DFT results

cadmium bromide CdBr<sub>2</sub>, In replacing Cd in a sheet, 1 in 12 by DFT-r2SCAN -> ΔE<sub>sub</sub> 1.06 eV
α-SnO, P replacing O, 1 in 16 by SevenNet-l3i5 (machine-learned potential) (remark: doubtful: it includes the strain energy of another functional's geometry) -> ΔE<sub>sub</sub> 3.73 eV
Ni3InBi (P-6m2), Ga substituting for In, 1 in 6 by PET-OMat-S (machine-learned potential) -> ΔE<sub>sub</sub> -0.02 eV
cesium calcium chloride CsCaCl<sub>3</sub> (Cmmm), Bi replacing Ca, under -1.5% of biaxial strain in the (110) plane (on the ordered crystal's own axes), 1 in 6 by DFT-r2SCAN (remark: doubtful: it includes the strain energy of another functional's geometry) -> ΔE<sub>sub</sub> 6.68 eV
Hf1 Se2 Te2 Zr1 (P2/m), S replacing Te, 1 in 8 by r²SCAN+D3(BJ) -> ΔE<sub>sub</sub> -1.28 eV
intermetallic AgCuAl<sub>3</sub> (P3m1), In replacing Ag, 1 in 6 by WC (remark: doubtful: it includes the strain energy of another functional's geometry) -> ΔE<sub>sub</sub> 1.41 eV
half-Heusler ZrCoSb (F-43m), Si substituting for Sb, 1 in 8 by MACE-MPA-0 (machine-learned potential) -> ΔE<sub>sub</sub> 0.46 eV
full-Heusler VCo<sub>2</sub>Sn, Bi replacing Sn, 1 in 8 by MACE-MPA-0 (machine-learned potential) -> ΔE<sub>sub</sub> 1.66 eV
intermetallic RhAl<sub>2</sub> (Fm-3m), Si replacing Al, 1 in 16 by DFT-r2SCAN (remark: doubtful) -> ΔE<sub>sub</sub> 0.13 eV
TiTaMo2 (Fm-3m), Hf substituting for Ti, 1 in 8 by DFT-PBEsol -> ΔE<sub>sub</sub> 0.23 eV
Ga2AlN3 (P63mc), Hg substituting for Ga (site 1 of 2), 1 in 12 by DFT-PBE -> ΔE<sub>sub</sub> 5.07 eV
Al2 As5 Ga4 N1 (Pm), Ge replacing Ga (site 2 of 4), 1 in 8 by PET-MAD-S 1.6 (machine-learned potential) -> ΔE<sub>sub</sub> 0.88 eV
magnesium zinc sulfide MgZn<sub>2</sub>S<sub>3</sub> (R3m), Cu replacing Zn (site 1 of 2), 1 in 8 by DFT-PBEsol -> ΔE<sub>sub</sub> 1.80 eV
intermetallic PdPb<sub>2</sub> (I4/mcm), Ag replacing Pd, 1 in 8 by WC (remark: doubtful: it includes the strain energy of another functional's geometry) -> ΔE<sub>sub</sub> 0.64 eV
GaAl5P3As3 (P1), Se substituting for As (site 2 of 3), 1 in 6 by DFT-PBE -> ΔE<sub>sub</sub> 0.38 eV
barium hafnium zirconium oxide Ba<sub>2</sub>HfZrO<sub>6</sub> (P4/mmm), F replacing O (next to 2 Hf), 1 in 18 by DFT-PBEsol -> ΔE<sub>sub</sub> 0.96 eV